Calculated properties

Formula	Space group	System	Method	Remark	Result
Zr2NiRuSb2	I-42d	n-type conduction	r2SCAN + spin-orbit coupling	The undoped crystal's own electrons and holes change the coefficient by 10 μV/K or more up to 10¹⁸ per cm³ at 600 K and up to 10¹⁹ at 900 K, and the second set's often at heavier doping and lower temperature too. Those values hang on the gap, and on giving electrons and holes the same relaxation time. HSE06 gives these bands a gap of 0.83 eV	Seebeck coefficient at 900 K (doping 1e+18 per cm³) -157 μV/K; Seebeck coefficient at 900 K (doping 1e+19 per cm³) -374 μV/K; Seebeck coefficient at 900 K (doping 1e+20 per cm³) -274 μV/K; Seebeck coefficient at 900 K (doping 1e+21 per cm³) -106 μV/K
CaAgSeF	P4/nmm	holes	HSE06 + spin-orbit coupling	-	Seebeck coefficient at 900 K (doping 1e+18 per cm³) 745 μV/K; Seebeck coefficient at 900 K (doping 1e+19 per cm³) 547 μV/K; Seebeck coefficient at 900 K (doping 1e+20 per cm³) 351 μV/K; Seebeck coefficient at 900 K (doping 1e+21 per cm³) 166 μV/K
BeCdSn2As4	I-4	holes	HSE06 + spin-orbit coupling	-	Seebeck coefficient at 900 K (doping 1e+18 per cm³) 538 μV/K; Seebeck coefficient at 900 K (doping 1e+19 per cm³) 411 μV/K; Seebeck coefficient at 900 K (doping 1e+20 per cm³) 233 μV/K; Seebeck coefficient at 900 K (doping 1e+21 per cm³) 104 μV/K
Ba2BiSbS5	Cmc21	electrons	HSE06 + spin-orbit coupling	-	Seebeck coefficient at 900 K (doping 1e+18 per cm³) 27 μV/K; Seebeck coefficient at 900 K (doping 1e+19 per cm³) -14 μV/K; Seebeck coefficient at 900 K (doping 1e+20 per cm³) -163 μV/K; Seebeck coefficient at 900 K (doping 1e+21 per cm³) -76 μV/K
SrMg2BiSb	P3m1	n-type conduction	HSE06 + spin-orbit coupling	-	Seebeck coefficient at 900 K (doping 1e+18 per cm³) -557 μV/K; Seebeck coefficient at 900 K (doping 1e+19 per cm³) -452 μV/K; Seebeck coefficient at 900 K (doping 1e+20 per cm³) -259 μV/K; Seebeck coefficient at 900 K (doping 1e+21 per cm³) -92 μV/K
SrGeOSe2	P212121	mobile holes (h⁺)	r2SCAN + spin-orbit coupling	-	Seebeck coefficient at 900 K (doping 1e+18 per cm³) 721 μV/K; Seebeck coefficient at 900 K (doping 1e+19 per cm³) 523 μV/K; Seebeck coefficient at 900 K (doping 1e+20 per cm³) 329 μV/K; Seebeck coefficient at 900 K (doping 1e+21 per cm³) 158 μV/K
SrYCuSe3	Cmcm	electrons	HSE06 + spin-orbit coupling	-	Seebeck coefficient at 900 K (doping 1e+18 per cm³) -576 μV/K; Seebeck coefficient at 900 K (doping 1e+19 per cm³) -378 μV/K; Seebeck coefficient at 900 K (doping 1e+20 per cm³) -191 μV/K; Seebeck coefficient at 900 K (doping 1e+21 per cm³) -61 μV/K
Sc4O4Se3	Amm2	n-type conduction	r2SCAN + spin-orbit coupling	The undoped crystal's own electrons and holes change the coefficient by 10 μV/K or more up to 10¹⁸ per cm³ at 900 K, and the second set's often at heavier doping and lower temperature too. Those values hang on the gap, and on giving electrons and holes the same relaxation time. r2SCAN usually makes a gap too narrow. HSE06 gives these bands a gap of 1.39 eV	Seebeck coefficient at 900 K (doping 1e+18 per cm³) -478 μV/K; Seebeck coefficient at 900 K (doping 1e+19 per cm³) -429 μV/K; Seebeck coefficient at 900 K (doping 1e+20 per cm³) -234 μV/K; Seebeck coefficient at 900 K (doping 1e+21 per cm³) -57 μV/K
MgMoN2	P63/mmc	electrons	HSE06 + spin-orbit coupling	-	Seebeck coefficient at 900 K (doping 1e+18 per cm³) -692 μV/K; Seebeck coefficient at 900 K (doping 1e+19 per cm³) -499 μV/K; Seebeck coefficient at 900 K (doping 1e+20 per cm³) -302 μV/K; Seebeck coefficient at 900 K (doping 1e+21 per cm³) -116 μV/K
Ga2SnO4	Ama2	mobile holes (h⁺)	HSE06 + spin-orbit coupling	-	Seebeck coefficient at 900 K (doping 1e+18 per cm³) 814 μV/K; Seebeck coefficient at 900 K (doping 1e+19 per cm³) 616 μV/K; Seebeck coefficient at 900 K (doping 1e+20 per cm³) 417 μV/K; Seebeck coefficient at 900 K (doping 1e+21 per cm³) 219 μV/K
wurtzite indium(III) phosphide	P63mc	n-type conduction	HSE06 + spin-orbit coupling	-	Seebeck coefficient at 900 K (doping 1e+18 per cm³) -349 μV/K; Seebeck coefficient at 900 K (doping 1e+19 per cm³) -172 μV/K; Seebeck coefficient at 900 K (doping 1e+20 per cm³) -102 μV/K
HgSnS	Cmcm	holes	r2SCAN + spin-orbit coupling	The undoped crystal's own electrons and holes change the coefficient by 10 μV/K or more up to 10²⁰ per cm³ at 300 K, up to 10²⁰ at 600 K and up to 10²⁰ at 900 K, and the second set's often at heavier doping and lower temperature too. Those values, of which some even have their sign reversed, hang on the overlap, and on giving electrons and holes the same relaxation time. r2SCAN can close a real gap. HSE06 gives these bands no gap	Seebeck coefficient at 900 K (doping 1e+18 per cm³) -12 μV/K; Seebeck coefficient at 900 K (doping 1e+19 per cm³) -11 μV/K; Seebeck coefficient at 900 K (doping 1e+20 per cm³) -1 μV/K; Seebeck coefficient at 900 K (doping 1e+21 per cm³) 46 μV/K
glaserite tripotassium sodium disulfate	-	n-type conduction	r2SCAN + spin-orbit coupling	-	Seebeck coefficient at 900 K (doping 1e+18 per cm³) -551 μV/K; Seebeck coefficient at 900 K (doping 1e+19 per cm³) -354 μV/K; Seebeck coefficient at 900 K (doping 1e+20 per cm³) -170 μV/K
BaSrCr2O8	R-3	holes	r2SCAN + spin-orbit coupling	The holes are so heavy that they may hop rather than move in bands, which the calculation assumes	Seebeck coefficient at 900 K (doping 1e+18 per cm³) 888 μV/K; Seebeck coefficient at 900 K (doping 1e+19 per cm³) 689 μV/K; Seebeck coefficient at 900 K (doping 1e+20 per cm³) 491 μV/K; Seebeck coefficient at 900 K (doping 1e+21 per cm³) 293 μV/K
Ba2Ta2O7	Imma	n-type conduction	r2SCAN + spin-orbit coupling	-	Seebeck coefficient at 900 K (doping 1e+18 per cm³) -637 μV/K; Seebeck coefficient at 900 K (doping 1e+19 per cm³) -440 μV/K; Seebeck coefficient at 900 K (doping 1e+20 per cm³) -252 μV/K; Seebeck coefficient at 900 K (doping 1e+21 per cm³) -103 μV/K
Bi2Se2S	Immm	mobile holes (h⁺)	r2SCAN + spin-orbit coupling	The undoped crystal's own electrons and holes change the coefficient by 10 μV/K or more up to 10¹⁹ per cm³ at 300 K, up to 10²⁰ at 600 K and up to 10²⁰ at 900 K, and the second set's often at heavier doping and lower temperature too. Those values, of which some even have their sign reversed, hang on the gap, and on giving electrons and holes the same relaxation time. r2SCAN usually makes a gap too narrow. HSE06 gives these bands a gap of 0.10 eV	Seebeck coefficient at 900 K (doping 1e+18 per cm³) -69 μV/K; Seebeck coefficient at 900 K (doping 1e+19 per cm³) -46 μV/K; Seebeck coefficient at 900 K (doping 1e+20 per cm³) 132 μV/K; Seebeck coefficient at 900 K (doping 1e+21 per cm³) 126 μV/K
vanadium(V) oxyfluoride	P21/c	mobile holes (h⁺)	HSE06 + spin-orbit coupling	The holes are so heavy that they may hop rather than move in bands, which the calculation assumes	Seebeck coefficient at 900 K (doping 1e+18 per cm³) 901 μV/K; Seebeck coefficient at 900 K (doping 1e+19 per cm³) 703 μV/K; Seebeck coefficient at 900 K (doping 1e+20 per cm³) 504 μV/K; Seebeck coefficient at 900 K (doping 1e+21 per cm³) 306 μV/K
Bi2OS2	P4/nmm	holes	HSE06 + spin-orbit coupling	-	Seebeck coefficient at 900 K (doping 1e+18 per cm³) 51 μV/K; Seebeck coefficient at 900 K (doping 1e+19 per cm³) 338 μV/K; Seebeck coefficient at 900 K (doping 1e+20 per cm³) 191 μV/K; Seebeck coefficient at 900 K (doping 1e+21 per cm³) 62 μV/K
AgCuGa2O4	P-6m2	mobile holes (h⁺)	HSE06 + spin-orbit coupling	-	Seebeck coefficient at 900 K (doping 1e+18 per cm³) 828 μV/K; Seebeck coefficient at 900 K (doping 1e+19 per cm³) 630 μV/K; Seebeck coefficient at 900 K (doping 1e+20 per cm³) 431 μV/K; Seebeck coefficient at 900 K (doping 1e+21 per cm³) 230 μV/K
BaCrO4	Pnma	holes	r2SCAN + spin-orbit coupling	The holes are so heavy that they may hop rather than move in bands, which the calculation assumes	Seebeck coefficient at 900 K (doping 1e+18 per cm³) 873 μV/K; Seebeck coefficient at 900 K (doping 1e+19 per cm³) 675 μV/K; Seebeck coefficient at 900 K (doping 1e+20 per cm³) 477 μV/K; Seebeck coefficient at 900 K (doping 1e+21 per cm³) 281 μV/K
Sr4Zr3O10	I4/mmm	mobile holes (h⁺)	HSE06 + spin-orbit coupling	-	Seebeck coefficient at 900 K (doping 1e+18 per cm³) 814 μV/K; Seebeck coefficient at 900 K (doping 1e+19 per cm³) 616 μV/K; Seebeck coefficient at 900 K (doping 1e+20 per cm³) 419 μV/K; Seebeck coefficient at 900 K (doping 1e+21 per cm³) 228 μV/K
Sr2InGaS5	Cmc21	mobile holes (h⁺)	r2SCAN + spin-orbit coupling	-	Seebeck coefficient at 900 K (doping 1e+18 per cm³) 789 μV/K; Seebeck coefficient at 900 K (doping 1e+19 per cm³) 591 μV/K; Seebeck coefficient at 900 K (doping 1e+20 per cm³) 394 μV/K; Seebeck coefficient at 900 K (doping 1e+21 per cm³) 207 μV/K
PbPdF4	I4/mcm	n-type conduction	r2SCAN + spin-orbit coupling	The undoped crystal's own electrons and holes change the coefficient by 10 μV/K or more up to 10¹⁸ per cm³ at 900 K, and the second set's often at heavier doping and lower temperature too. Those values hang on the gap, and on giving electrons and holes the same relaxation time. r2SCAN usually makes a gap too narrow. HSE06 gives these bands a gap of 2.87 eV	Seebeck coefficient at 900 K (doping 1e+18 per cm³) -675 μV/K; Seebeck coefficient at 900 K (doping 1e+19 per cm³) -490 μV/K; Seebeck coefficient at 900 K (doping 1e+20 per cm³) -297 μV/K; Seebeck coefficient at 900 K (doping 1e+21 per cm³) -135 μV/K
zinc titanium nitride	Pna21	n-type conduction	r2SCAN + spin-orbit coupling	-	Seebeck coefficient at 900 K (doping 1e+18 per cm³) -750 μV/K; Seebeck coefficient at 900 K (doping 1e+19 per cm³) -552 μV/K; Seebeck coefficient at 900 K (doping 1e+20 per cm³) -357 μV/K; Seebeck coefficient at 900 K (doping 1e+21 per cm³) -188 μV/K
CsNaTiO3	Cmcm	mobile holes (h⁺)	HSE06 + spin-orbit coupling	-	Seebeck coefficient at 900 K (doping 1e+18 per cm³) 821 μV/K; Seebeck coefficient at 900 K (doping 1e+19 per cm³) 623 μV/K; Seebeck coefficient at 900 K (doping 1e+20 per cm³) 424 μV/K; Seebeck coefficient at 900 K (doping 1e+21 per cm³) 230 μV/K
ZnSnSbP	Cc	mobile holes (h⁺)	HSE06 + spin-orbit coupling	-	Seebeck coefficient at 900 K (doping 1e+18 per cm³) 534 μV/K; Seebeck coefficient at 900 K (doping 1e+19 per cm³) 364 μV/K; Seebeck coefficient at 900 K (doping 1e+20 per cm³) 197 μV/K; Seebeck coefficient at 900 K (doping 1e+21 per cm³) 89 μV/K
CuHg2GaTe4	I-42m	mobile holes (h⁺)	r2SCAN + spin-orbit coupling	The undoped crystal's own electrons and holes change the coefficient by 10 μV/K or more up to 10¹⁹ per cm³ at 300 K, up to 10¹⁹ at 600 K and up to 10²⁰ at 900 K, and the second set's often at heavier doping and lower temperature too. Those values, of which some even have their sign reversed, hang on the gap, and on giving electrons and holes the same relaxation time. r2SCAN usually makes a gap too narrow	Seebeck coefficient at 900 K (doping 1e+18 per cm³) -57 μV/K; Seebeck coefficient at 900 K (doping 1e+19 per cm³) 25 μV/K; Seebeck coefficient at 900 K (doping 1e+20 per cm³) 196 μV/K; Seebeck coefficient at 900 K (doping 1e+21 per cm³) 88 μV/K
Li6Nb2O7	P-1	mobile holes (h⁺)	r2SCAN + spin-orbit coupling	The undoped crystal's own electrons and holes change the coefficient by 10 μV/K or more up to 10¹⁹ per cm³ at 600 K and up to 10²⁰ at 900 K, and the second set's often at heavier doping and lower temperature too. Those values hang on the gap, and on giving electrons and holes the same relaxation time. r2SCAN usually makes a gap too narrow. HSE06 gives these bands a gap of 1.28 eV	Seebeck coefficient at 900 K (doping 1e+18 per cm³) 66 μV/K; Seebeck coefficient at 900 K (doping 1e+19 per cm³) 122 μV/K; Seebeck coefficient at 900 K (doping 1e+20 per cm³) 316 μV/K; Seebeck coefficient at 900 K (doping 1e+21 per cm³) 174 μV/K
HfTi2Ni3PdAs4	Pm	n-type conduction	r2SCAN + spin-orbit coupling	The undoped crystal's own electrons and holes change the coefficient by 10 μV/K or more up to 10²¹ per cm³ at 300 K, up to 10²¹ at 600 K and up to 10²¹ at 900 K, and the second set's often at heavier doping and lower temperature too. Those values hang on the overlap, and on giving electrons and holes the same relaxation time. r2SCAN can close a real gap. HSE06 gives these bands no gap	Seebeck coefficient at 900 K (doping 1e+18 per cm³) -2 μV/K; Seebeck coefficient at 900 K (doping 1e+19 per cm³) -3 μV/K; Seebeck coefficient at 900 K (doping 1e+20 per cm³) -6 μV/K; Seebeck coefficient at 900 K (doping 1e+21 per cm³) -38 μV/K
TlBa2(OH)7	C2/c	holes	r2SCAN + spin-orbit coupling	The holes are so heavy that they may hop rather than move in bands, which the calculation assumes	Seebeck coefficient at 900 K (doping 1e+18 per cm³) 791 μV/K; Seebeck coefficient at 900 K (doping 1e+19 per cm³) 593 μV/K; Seebeck coefficient at 900 K (doping 1e+20 per cm³) 394 μV/K; Seebeck coefficient at 900 K (doping 1e+21 per cm³) 194 μV/K
AgBS2	R3c	holes	r2SCAN + spin-orbit coupling	-	Seebeck coefficient at 900 K (doping 1e+18 per cm³) 724 μV/K; Seebeck coefficient at 900 K (doping 1e+19 per cm³) 526 μV/K; Seebeck coefficient at 900 K (doping 1e+20 per cm³) 328 μV/K; Seebeck coefficient at 900 K (doping 1e+21 per cm³) 133 μV/K
SmSF	P4/nmm	mobile holes (h⁺)	r2SCAN + spin-orbit coupling	-	Seebeck coefficient at 900 K (doping 1e+18 per cm³) 711 μV/K; Seebeck coefficient at 900 K (doping 1e+19 per cm³) 514 μV/K; Seebeck coefficient at 900 K (doping 1e+20 per cm³) 322 μV/K; Seebeck coefficient at 900 K (doping 1e+21 per cm³) 164 μV/K